First-principles data

1. amorphous InGaZnO4 (cooled at 3 K/ps), O atom (bonded to 2 In and 2 Zn; 3.53 Å from the defect) at an O vacancy (charge +2; the missing O was bonded to 1 In and 2 Ga; nearest metals Ga at 2.4 Å, Zn at 2.7 Å, Ga at 2.7 Å, In at 2.8 Å and Zn at 2.8 Å): LAK on r²SCAN geometries (remark: such values missed their lab check; a learned potential made the glass) nuclear quadrupole coupling constant C_Q of ¹⁷O 1.97 MHz